Calculated properties

Compound; Symmetry; Case; Method; Remark; Valence band maximum below the vacuum level [eV]
monoclinic In4AlP4Sb; No. 8; (11-20) surface, 6.3 Å slab; HLE17; -; 6.1
t-hafnium(IV) oxide; -; (101) surface, 11.7 Å slab; LDA; -; 7.0
scheelite-type LuVO4; I41/a; (101) surface, 9.0 Å film; GGA-PBEsol; -; 6.2
tetragonal HfZrN2O; No. 107; (100) surface, 6.0 Å slab; HSE06; -; 5.3
monoclinic strontium iron niobate; No. 14; (010) surface, 8.3 Å slab; r²SCAN; not the ground state; 5.2
trigonal BaAl2Ti2O8; No. 147; (10-11) surface, 12.3 Å slab; r2SCAN+D3(BJ); -; 6.7
monoclinic Cs2GeSeTe; No. 11; (010) surface, 8.8 Å slab; r²SCAN; -; 3.2
monoclinic HgGa2Se2; No. 12; (010) surface, 7.5 Å slab; r²SCAN; -; 4.8